Simulation summary

Within r2SCAN meta-GGA, the As-F pair (As on Si's site and F off-centre on a vacant Si site) in NiSi (Pnma) (MnP type structure, 96-site supercell, 3.22 Å apart, on lattice sites 3.80 Å apart, sharing 2 host neighbours, F beside 3 Ni) is found to have a change in total relaxation volume on association of the two defects of 0.1 Å³, a largest shift in position of any host atom of 0.20 Å, a net Bader charge of arsenic of -0.15 e, a nearest As–Ni separation of 2.33 Å, a displacement of As from the ideal lattice site of 0.05 Å and a net Bader charge of fluorine of -0.74 e.